optB88-vdW run on Hf₃Te₂ [I4/mmm] finished: near-Fermi-level density of states (DOS, window half-width ≈ 0.4 eV) = 0.625 states/eV per atom
DFT-PBEsol run on ordered In₀.₅Al₁.₅BAs₃ [P1], lead atom occupying an aluminum lattice site (PbAl) (site 2 of 3), 1/6 substitution finished: substitution energy = 2.01 eV